CsLu3O5 (Pnma)
functional: DFT-r2SCAN
electronic permittivity by r2SCAN: 3.66

BiBAsO3(BO3) (R3)
functional: DFT-HSE06
volume: 14 Å³ per atom

TlSiBO4 (R-3)
functional: DFT-PBE
formation energy: -2.2 eV per atom

AlO(OH) (R3m), no spin
functional: DFT-PBE
formation energy: -2.3 eV per atom
experiment: AlO(OH) (boehmite, Cmcm): formation enthalpy = -1000 kJ/mol (298 K)

CsRbO (R3m)
functional: r²SCAN+rVV10
exfoliation energy: 11.4 meV/Å²
depth of a free layer's highest filled level below the vacuum's: 1.61 eV
net moment of a free layer: 0 μB per nm²
calculated excess of a free layer's least direct gap over its band gap: 0.41 eV
calculated excess of a free layer's band gap over the crystal's: -0.91 eV

CoOsAl2 (Fm-3m)
functional: DFT-r2SCAN
volume: 13 Å³ per atom

NbIBr3 (P-1)
functional: DFT-HSE06
calculated band gap: 1.3 eV

TiCrC2 (P6_3/mmc)
functional: DFT-r2SCAN
shear modulus: 195 GPa
Young's modulus: 473 GPa

CsCuF4 (I4/mcm)
functional: DFT-r2SCAN
largest atomic moment: 1.07 μB
magnetisation: 0.00 T
lead of parallel spins over the best other order: -275 meV per magnetic atom

Hg2MnI6 (P4_2/nmc)
functional: r²SCAN+U+rVV10
density: 5.64 g/cm³
energy above competing phases: 23 meV/atom

V2O4·H2O (Fmm2)
functional: DFT-r2SCAN
formation energy: -2.0 eV per atom

Cs2LiIrCl6 (P-3m1)
functional: r²SCAN+rVV10
volume: 26 Å³ per atom

TlLaOSe (P21/m)
functional: PET-MAD, harmonic (on a structure that the potential relaxed and DFT didn't)
lowest optical phonon at Γ (negative if imaginary) by a learned potential: 17 cm⁻¹
highest phonon at Γ without the LO shift by a learned potential: 484 cm⁻¹
lowest phonon among the waves that double the cell (negative if imaginary) by a learned potential: -14 cm⁻¹
most imaginary phonon (negative, or 0 if there is none) by a learned potential: -14 cm⁻¹
top of the phonon spectrum by a learned potential: 546 cm⁻¹

Mg2PtSi (Fm-3m)
functional: DFT-r2SCAN
density: 6.94 g/cm³
cohesive energy: 3.79 eV/atom
states at Fermi level: 0.30 per eV per atom

LiBaAs (P6_3/mmc)
functional: the RPA on formation and cohesion (on PBEsol's orbitals)
formation energy by the RPA: -1.15 eV per atom
cohesive energy by the RPA: 3.17 eV per atom

TaB4 (P63/mmc)
functional: DFT-r2SCAN
magnetic moment: 0.0 μB per atom